DFT results

compound & case & method & remark & Gibbs energy of reaction at 25 °C [kJ/mol] \\
\hline
the aqueous reaction H2O + Si(OH)3(CF3) → CHF3 + Si(OH)4 & undissociated molecules at 1 mol/L in pure water, no explicit solvent & PBE0-D3(BJ)/SMD//B3LYP-D4 & checked against only a few measurements & -134.2 \\
reaction in water with H2O2 and Sn(OH)(CH3)2(OSn(OH)2(CH3)) as reactants and Sn(OH)(CH3)2(OOH) and Sn(OH)3(CH3) as products & 1 molar in pure water, molecules treated as undissociated, explicit solvent omitted & LC-ωPBE-D3(BJ)/SMD//B3LYP-D4 & checked against only a few measurements & 2.9 \\